Simulation summary

Task: estimate the PBE result for PtIrSi2 (P21/m).
Answer: volume 14.9 Å³/atom

Q: What does PBEsol give for a (10-10)-oriented film of zinc(II) selenide (ZnSe) (about 10 Å thick, with O for the outermost Se)?
A: The electron affinity is 4.48 eV.

Q: What does HSE06@PBE give for a 2D sheet of SnSSe (C2/m) (2 layers)?
A: The ionization potential (IP) is 6.55 eV.

Q: What does PBEsol give for a (110)-oriented ordered Sc0.5Al0.5N surface (P4/mmm) (4.3 Å film)?
A: The electron affinity is 2.57 eV.

Task: estimate the PET-OMAD-S (machine-learned potential) result for a neutral tantalum vacancy defect (site 1 of 2) in ordered Ta0.5Nb0.5N (Cm) (24-atom cell, from the pure elements).
Answer: ΔE_f 2.64 eV

Q: What does PET-MAD-S 1.6 (machine-learned potential) give for sulfur on a lattice site in elemental selenium (Se) (Pm-3m) (1 in 64)?
A: The ΔE_sub is 0.66 eV.

Q: What does r2SCAN give for ordered Ga0.25Al0.75P (Cc)?
A: The mean Ga–neighbor distance (4 nearest neighbors) is 2.369 Å.

Q: What does PBEsol give for a neutral hafnium vacancy defect in a sheet of TaHfS2Te2 (36-atom cell)?
A: The density of states within about 0.4 eV of the Fermi energy is 0.427 states/eV per atom.

Task: estimate the PBE result for a (001)-oriented delta′-dititanium nitride surface (8.9 Å film).
Answer: density of states within about 0.2 eV of the Fermi energy 0.579 states/eV per atom

Q: What does revTPSS give for a (110)-oriented NaSi2N3 surface (Cmc21) (14.3 Å film)?
A: The ionization potential (IP) is 4.41 eV.

Task: estimate the PBE result for a (10-10)-oriented TaZrLi surface (P63/mmc) (12.4 Å film).
Answer: work function 3.32 eV

Task: estimate the r2SCAN result for a (010)-oriented HfTi2CN2 surface (Imm2) (4.3 Å film).
Answer: work function 2.61 eV

Q: What does revTPSS give for a neutral magnesium vacancy defect in gamma-magnesium dihydride (Pbcn) (24-atom cell, H-rich) (remark: doubtful: it includes the strain energy of another functional's geometry)?
A: The ΔE_f is 2.22 eV.

Task: estimate the PBEsol+D3(BJ) result for a (100)-oriented rutile germanium oxide surface (9.0 Å film).
Answer: ionization potential (IP) 8.34 eV

Q: What does PBEsol give for the (100) surface of α-CdSO4 (Pmn21) (13.0 Å film)?
A: The ionization potential (IP) is 7.65 eV.

Q: What does PBEsol give for zirconium monogermanide (ZrGe) (P63/mmc)?
A: The lattice parameter a is 3.758 Å, the c-axis length is 6.793 Å, the density ρ is 6.551 g/cm^3, the mean nearest-neighbor separation is 2.755 Å and the shortest interatomic distance is 2.755 Å.

Q: What does PBEsol give for the (001) surface of gamma-TiCu (P4/nmm) (5.8 Å film)?
A: The specific surface energy is 2.89 J m-2.

Q: What does PBE+rVV10L give for a (100)-oriented film of TiTaSi2 (about 10 Å thick (on the ordered crystal's own axes), with W for the outermost Ti)?
A: The work function is 4.38 eV.

Task: estimate the PBE result for a (100)-oriented Ga3P2As surface (I-4m2) (7.7 Å film).
Answer: ionization potential (IP) 5.12 eV

Q: What does r2SCAN give for a (010)-oriented film of tantalum(V) oxide (Ta2O5) (about 13 Å thick, with S for the outermost O)?
A: The computed band gap is 0.00 eV.

Q: What does PBE give for the (11-20) surface of ilmenite-type LiAsO3 (R-3) (9.6 Å film)?
A: The ionization potential (IP) is 7.44 eV.

Task: estimate the PBE result for thortveitite-type magnesium diarsenate (C2/m).
Answer: formation energy per atom -1.79 eV per atom

Task: estimate the PBE result for a (100)-oriented NiFeB2 surface (I-4m2) (5.9 Å film).
Answer: specific surface energy 2.78 J m-2

Task: estimate the PBE+rVV10L result for WSiC2 (R3m).
Answer: computed band gap 0.00 eV